DFT results

[LDA] polar orthorhombic HfO2 (space group Pca2_1) with 6.25% of the cations replaced by Sc and 6.25% by P, stress-free, one quasi-random Hf28Sc2P2O64 cell (remark: not checked against measurements): lattice parameter a = 5.206 Å, unit-cell parameter b = 4.955 Å, c-axis lattice constant = 4.995 Å